Crystal; Symmetry; Case; Functional; Remark; Result
TaPt₆Sn; P4/mmm, tetragonal; -4.5% equibiaxial strain in (001), other strain components zero; HSE06 hybrid DFT; -; calculated band gap 0.00 eV
BaCaMnO₄; I4mm, tetragonal; +1% uniaxial strain parallel to [001]; DFT (PBEsol); doubtful; m_e* 0.40 m_e